Calculated properties

GFN1-xTB (tight binding) gives HfTi₃O₈ (hafnium titanium oxide) (space group Cm, No. 8) (+3.6% biaxial strain in the (001) plane, other dimensions held) (remark: doubtful) a directional harmonic mean hole mass ⟨1/mh*⟩⁻¹ of 4.013 m_0, a strain energy per atom of 23.95 meV atom⁻¹ and a half-trace of the in-plane stress tensor (compression negative) of 8.575 GPa.
revTPSS gives BaMgTi2O6 (space group Pmm2) (remark: doubtful) a directional harmonic mean hole mass ⟨1/mh*⟩⁻¹ of 1.553 m_0.
LDA predicts that titanium orthosilicate (space group P3̄m1, No. 164) (at 2 GPa) has a directional harmonic mean hole mass ⟨1/mh*⟩⁻¹ of 1.066 m_0.
PBEsol gives Ga₅AlN₆ (gallium aluminum nitride) (space group R3, No. 146) (-2.4% biaxial strain in the (0001) plane, other dimensions held) a directional harmonic mean hole mass ⟨1/mh*⟩⁻¹ of 0.541 m_0 and a half-trace of the in-plane stress tensor (compression negative) of -12.79 GPa.
rSCAN gives NbVO₅ (niobium vanadium oxide) (space group Cm, No. 8) (+1.6% biaxial strain in the (001) plane, other dimensions held) a directional harmonic mean hole mass ⟨1/mh*⟩⁻¹ of 2.147 m_0.
PBE gives Ca₂SnTeO₆ (space group C2/m, No. 12) (+1.5% biaxial strain in the (001) plane) (remark: doubtful) a directional harmonic mean hole mass ⟨1/mh*⟩⁻¹ of 1.092 m_0.
GLLB-SC predicts that Li8HfO6 (space group R-3) (+3% uniaxial strain along [0001], other dimensions held) has a directional harmonic mean hole mass ⟨1/mh*⟩⁻¹ of 2.284 m_0.
PBEsol predicts that W₂CrMoO₁₂ (tungsten chromium molybdenum oxide) (space group Imm2, No. 44) (at 4 GPa) (remark: doubtful: the gap is so narrow that the bands may be inverted) has a directional harmonic mean hole mass ⟨1/mh*⟩⁻¹ of 0.661 m_0.
PBE+D3(BJ) gives AlB₃N₃P (space group Pmm2, No. 25) a directional harmonic mean hole mass ⟨1/mh*⟩⁻¹ of 0.786 m_0.
optB86b-vdW predicts that YScGaN₃ (yttrium scandium gallium nitride) (space group I4mm, No. 107) (remark: doubtful) has a directional harmonic mean hole mass ⟨1/mh*⟩⁻¹ of 0.408 m_0.
PBEsol gives Y₂InGaO₆ (yttrium indium gallium oxide) (space group P6̄m2, No. 187) a directional harmonic mean hole mass ⟨1/mh*⟩⁻¹ of 1.156 m_0.
r2SCAN+rVV10 predicts that hafnium trisulfide (space group P2₁/m, No. 11) (+4.5% biaxial strain in the (001) plane, other dimensions held) (remark: doubtful) has a directional harmonic mean hole mass ⟨1/mh*⟩⁻¹ of 0.914 m_0.
PBEsol gives Th₂N₂Se (space group I4/mmm, No. 139) (on the lattice of Th2N2Te) a directional harmonic mean hole mass ⟨1/mh*⟩⁻¹ of 0.399 m_0.
PBEsol predicts that RbK₅Cl₆ (rubidium potassium chloride) (space group C2/m, No. 12) (+1.5% biaxial strain in the (100) plane) has a directional harmonic mean hole mass ⟨1/mh*⟩⁻¹ of 1.614 m_0, a strain energy per atom of 0.949 meV atom⁻¹ and a half-trace of the in-plane stress tensor (compression negative) of 0.364 GPa.
rev-vdW-DF2 predicts that AlBN₂ (space group Pmm2, No. 25) (at 2 GPa) (remark: doubtful) has a directional harmonic mean hole mass ⟨1/mh*⟩⁻¹ of 1.062 m_0.
PBE predicts that SiGe5N8 (space group Pm) (remark: doubtful) has a directional harmonic mean hole mass ⟨1/mh*⟩⁻¹ of 7.001 m_0.
LDA predicts that Pb6SSe2Te3 (space group C2/m) (remark: doubtful) has a directional harmonic mean hole mass ⟨1/mh*⟩⁻¹ of 0.095 m_0.
PBEsol gives 4H-ZnS (space group P63mc) a directional harmonic mean hole mass ⟨1/mh*⟩⁻¹ of 0.391 m_0. Measurements on ZnS (phase not stated) find a hole mass of 0.57 m_e (average weighted mass).
PBE predicts that zinc silicon nitride (space group P3m1, No. 156) has a directional harmonic mean hole mass ⟨1/mh*⟩⁻¹ of 0.589 m_0.
LDA gives ZnSiO3 (space group C2/m) (+1% uniaxial strain along [010]) a directional harmonic mean hole mass ⟨1/mh*⟩⁻¹ of 1.838 m_0, a strain energy per atom of 0.924 meV atom⁻¹ and a uniaxial stress (+ tensile, − compressive) of 3.197 GPa.
PBE predicts that a two-dimensional structure of Hf₂Sn₂TeS₃Se₄ (+1% biaxial strain in its plane) (remark: doubtful: the gap is so narrow that the bands may be inverted) has a directional harmonic mean hole mass ⟨1/mh*⟩⁻¹ of 0.357 m_0.
PBE gives Pb₂SbTaO₆ (space group Amm2, No. 38) a directional harmonic mean hole mass ⟨1/mh*⟩⁻¹ of 0.474 m_0.
rev-vdW-DF2 predicts that GeBi4Te7 (space group P-3m1) (at 1 GPa) has a directional harmonic mean hole mass ⟨1/mh*⟩⁻¹ of 0.062 m_0.
rVV10 predicts that Sn₅Ge₃O₈ (space group Cm, No. 8) has a directional harmonic mean hole mass ⟨1/mh*⟩⁻¹ of 1.914 m_0.